Calculated properties

Compound & Symmetry & Theory & Atomic volume [Å³ per atom] \\
\hline
iridium platinum germanide IrPtGe2 & P2_1/m, No. 11 & PBEsol & 15.8 \\